rVV10 gives Bi substituting for Te (site 2 of 3) in Zr2Ti2Se5Te3 (P1) (1 in 9) a length of lattice vector a of 6.543 Å, a cell length b of 7.484 Å, a cell parameter along the c axis of 7.481 Å, a mean dopant–neighbour distance over the 3 closest atoms of 3.134 Å and a change in average atomic volume of -0.050 %.
v2-sregTM predicts that nitrogen incorporated on the carbon sublattice (N_C) (next to 4 Si) in HfWSi2C4 (No. 156) (1 in 16) has a density of states N(E) averaged over approximately EF ± 0.4 eV of 0.371 states/eV per atom.